Computed values

Crystal & Symmetry & Method & in-plane electron effective mass m*$_{ab}$ [m_0] & Conduction-band effective mass along c [m_0] \\
\hline
Ca$_{2}$GeMg$_{2}$Si & P4mm, #99 & DFT-r2SCAN & 0.32 & 0.80 \\